Computed values

We ran HSE06 hybrid DFT on Ru on Ga's site in wurtzite GaN (P63mc) (charge 0, spin 1/2, about Cs symmetry, nucleus: Ga with 4 N at 1.93 to 1.96 Å, 6.39 Å from the atom with the most spin, mean of 2 alike) (remark: the isotropic part lacks core polarization) and found that its isotropic ⁶⁹Ga hyperfine coupling a is 10.5 MHz and its axial ⁶⁹Ga hyperfine coupling b (A∥ = a + 2b) is 0.50 MHz.